Computed values

## CuAu2(10-10) slab (space group #189), t_film = 6.5 Å
PET-OMat-S (machine-learned potential) results
surface energy: 1.0 J/m2

## palladium tetrafluoride (space group #109)
DFT-HSE06 results
energy of formation: -1.2 eV/atom

## Ni2BaSi, (100)-oriented film, approximately 10 Å thick, with Ca on the outermost Ba sites
DFT-PBEsol results
work function: 3.7 eV

## Ti2Ru (space group I4/mmm), (100) surface, 7.6 Å film
BEEF-vdW results
remark: doubtful: it includes the strain energy of another functional's geometry
surface energy: 2.5 J/m2

## AuCaSr2 (space group #62)
r2SCAN+SOC results
density of states within about 0.4 eV of the Fermi level: 0.852 states/eV per atom

## Ni4CaO8 (space group #166), Pd_Ni defect (site 1 of 2), 1 of 8 replaced
PBEsol+DMFT results
largest lasting moment of a d shell in the paramagnet: 1.753 μB
largest instantaneous moment of a d shell: 1.827 μB

## ordered Ba0.5Ca0.5 (space group #166), Y_Ca defect, 1 of 16 replaced
rev-vdW-DF2 results
substitution energy: 0.7 eV

## La6Ru2Zn (space group C2/m), (010) surface, 10.5 Å film
DFT-HSE06 results
work function: 2.9 eV

## CdRb2O2(001) slab (space group #60), t_film = 12.6 Å
SG4 results
theoretical smallest direct gap: 1.297 eV

## Ga2Sr5(001) slab (space group #15), t_film = 8.1 Å
DFT-PBEsol results
surface energy: 0.6 J/m2

## CdZn4Sc6Si (space group #65)
N12 results
density of states within about 0.4 eV of the Fermi level: 0.750 states/eV per atom

## Zn2In2S5 (space group R3m), sheet, 2 layers
PBEsol+D3 results
remark: doubtful
work function: 7.2 eV